{"formula": "KO2Cl", "sg": "#63", "case": "point defect Se_Cl, 1 in 8", "xc": "r2SCAN+D3(BJ)-ATM", "remark": "doubtful: the result may have an error that comes from the set-up or the analysis", "maximum site-projected spin moment [μ_B]": 0.181}
{"formula": "BeTlCl3", "sg": "#12", "case": "(110) slab, 13.6 Å film", "xc": "GGA-PBEsol", "electron affinity [eV]": 2.68}
{"formula": "BaPdSn", "sg": "#198", "case": "(001) slab, 10.6 Å film", "xc": "r²SCAN", "electronic density of states near the Fermi level (within about 0.2 eV) [states/eV per atom]": 0.588}
{"formula": "Sr2In2Bi2As", "sg": "#12", "case": "point defect V_As[0], 28-atom cell, from the pure elements", "xc": "PET-MAD-S 1.6 (machine-learned potential)", "defect formation enthalpy ΔHf [eV]": 1.88}
{"formula": "Cu2HgSiSe4", "sg": "Pmn21", "case": "Te substituting for Hg, 1 in 4", "xc": "GGA-PBEsol", "remark": "doubtful", "net μ_spin per cell [μ_B]": 0.416, "maximum site-projected spin moment [μ_B]": 0.082}
{"formula": "Pd8Au3", "sg": "C2/m", "case": "(001) surface, 9.7 Å film", "xc": "GGA-PBEsol", "E_vac − EF [eV]": 4.98}
{"formula": "Hf2Ta2S5Se3", "sg": "#156", "case": "point defect S_Se[0] (site 2 of 3), 36-atom cell, from the pure elements", "xc": "PET-OMat-S (machine-learned potential)", "remark": "doubtful: it includes the strain energy of another functional's geometry", "defect formation enthalpy ΔHf [eV]": -0.49}
{"formula": "BaSrF2", "sg": "R-3m", "case": "(11-20) surface, 8.8 Å film", "xc": "r2SCAN+SOC", "theoretical band-gap energy [eV]": 0.00}
{"formula": "Sc8C3N", "sg": "#166", "case": "point defect V_N[0], 48-atom cell, from the pure elements", "xc": "PET-OMAD-S (machine-learned potential)", "defect formation enthalpy ΔHf [eV]": 4.39}
{"formula": "MgBe2Zn2S5", "sg": "#160", "xc": "r²SCAN", "theoretical band-gap energy [eV]": 3.34}
{"formula": "LaPt2Ge", "sg": "#62", "case": "(110) slab, 7.7 Å film", "xc": "vdW-DF3-opt2", "theoretical band-gap energy [eV]": 0.00}
{"formula": "Mg5Cd3S8", "sg": "#81", "case": "point defect Au_Cd (site 1 of 2), 1 in 6", "xc": "MACE-MPA-0 (machine-learned potential)", "ΔE_sub [eV]": 1.93}
{"formula": "Hf3Rh3Ni2B", "sg": "P-62m", "case": "neutral Rh-on-Ni antisite, 27-atom cell, from the pure elements", "xc": "HSE", "remark": "doubtful: it includes the strain energy of another functional's geometry", "defect formation enthalpy ΔHf [eV]": -0.34}
{"formula": "scheelite-type barium tungsten oxide", "sg": "#88", "xc": "B3LYP", "theoretical largest energy gap near the Fermi level [eV]": 6.633, "theoretical ε(lowest unoccupied) − ε(highest occupied) [eV]": 6.633}
{"formula": "Co2Al", "sg": "#65", "xc": "r²SCAN", "remark": "doubtful: it includes the strain energy of another functional's geometry", "E_form [eV per atom]": -0.35}
{"formula": "NbAu4", "case": "(0001)-oriented slab, about 12 Å thick ({111} on the underlying cubic axes), with Ni for the outermost Au", "xc": "GGA-PBEsol", "E_vac − EF [eV]": 4.93}